{"compound": "low-density a-InGaZnO4 (ρ = 4.75 g/cm³)", "system": "Zn atom (bonded to 4 O at 1.92 to 2.02 Å), non-defective cell, melt-quench realization 5", "method": "LAK on r2SCAN geometries", "remark": "such values missed their lab check; a learned potential made the glass", "⁶⁷Zn NMR quadrupolar coupling parameter C_Q [MHz]": -5.9}
{"compound": "a-InGaZnO (In:Ga:Zn = 1:1:2)", "system": "Zn atom (bonded to 4 O; 2.86 Å from the defect) at interstitial H (charge -1; as H on metal; nearest metals Zn at 1.8 Å, In at 1.9 Å, Zn at 2.9 Å, Ga at 3.0 Å and Zn at 3.2 Å)", "method": "LAK on r2SCAN geometries", "remark": "such values missed their lab check; a learned potential made the glass; usually not the lowest form at this charge", "⁶⁷Zn NMR quadrupolar coupling parameter C_Q [MHz]": -22.8}
{"compound": "amorphous In-Zn mixed oxide with a molar In-to-Zn ratio of 1:3", "system": "Zn atom (bonded to 4 O at 1.93 to 2.07 Å), non-defective cell, melt-quench realization 1", "method": "LAK on r2SCAN geometries", "remark": "such values missed their lab check; a learned potential made the glass", "⁶⁷Zn NMR quadrupolar coupling parameter C_Q [MHz]": 12.4}
{"compound": "amorphous Ga-Zn mixed oxide with a molar Ga-to-Zn ratio of 1:2", "system": "Zn atom (bonded to 4 O; 3.38 Å from the defect) at interstitial H (charge -1; as a hydroxyl; nearest metals Ga at 2.3 Å, Zn at 2.3 Å, Zn at 2.4 Å, Zn at 2.6 Å and Zn at 2.7 Å)", "method": "HSE06 on r2SCAN geometries", "remark": "such values missed their lab check; a learned potential made the glass; metals trap two of the electrons, and in HSE06 such forms are almost never as stable as charge +1; includes a lasting rearrangement of the glass", "⁶⁷Zn NMR quadrupolar coupling parameter C_Q [MHz]": -20.5}
{"compound": "a-InGaZnO (In:Ga:Zn = 1:3:2)", "system": "Zn atom (with a share of the trapped electrons; neighbours O at 1.98, 1.99 and 2.02 Å; nearest metal Ga at 2.36 Å; 4.23 Å from the defect) at an O vacancy holding one H (charge -1; as H on metal; the missing O was bonded to 2 In, 1 Ga and 1 Zn; nearest metals Ga at 1.8 Å, In at 1.9 Å, Zn at 2.6 Å, In at 3.0 Å and Ga at 3.6 Å)", "method": "HSE06 on r2SCAN geometries", "remark": "such values missed their lab check; a learned potential made the glass; it may ionize in a larger cell; metals trap two of the electrons, and in HSE06 such forms are almost never as stable as charge +1", "⁶⁷Zn NMR quadrupolar coupling parameter C_Q [MHz]": 13.1, "η (EFG)": 0.58}
{"compound": "amorphous In-Ga-Zn oxide (In:Ga:Zn = 1:1:4)", "system": "Zn atom (bonded to 4 O; 3.96 Å from the defect) at interstitial H (charge -1; as H on metal; nearest metals Ga at 1.5 Å, In at 2.3 Å, Zn at 2.5 Å, Zn at 2.5 Å and Zn at 3.1 Å)", "method": "HSE06 on r2SCAN geometries", "remark": "such values missed their lab check; a learned potential made the glass; usually not the lowest form at this charge; includes a lasting rearrangement of the glass", "⁶⁷Zn NMR quadrupolar coupling parameter C_Q [MHz]": 16.5}
{"compound": "a-InGaZnO (In:Ga:Zn = 1:3:6)", "system": "Zn atom (bonded to 5 O; 3.91 Å from the defect) at an O vacancy holding one H (charge -1; as H on metal; the missing O was bonded to 2 Ga and 2 Zn; nearest metals Ga at 1.3 Å, Zn at 1.8 Å, Zn at 2.0 Å, Zn at 3.1 Å and Ga at 3.6 Å)", "method": "r²SCAN", "remark": "such values missed their lab check; a learned potential made the glass; metals trap two of the electrons, and in HSE06 such forms are almost never as stable as charge +1; includes a lasting rearrangement of the glass", "⁶⁷Zn NMR quadrupolar coupling parameter C_Q [MHz]": 17.2, "η (EFG)": 0.69}
{"compound": "a-InGaZnO (In:Ga:Zn = 2:1:3)", "system": "Zn atom (bonded to 4 O; 3.42 Å from the defect) at interstitial H (charge -1; as H on metal; nearest metals Zn at 1.6 Å, Zn at 1.9 Å, Zn at 2.1 Å, Zn at 2.3 Å and Zn at 3.0 Å)", "method": "LAK on r2SCAN geometries", "remark": "such values missed their lab check; a learned potential made the glass; usually not the lowest form at this charge", "⁶⁷Zn NMR quadrupolar coupling parameter C_Q [MHz]": -15.8}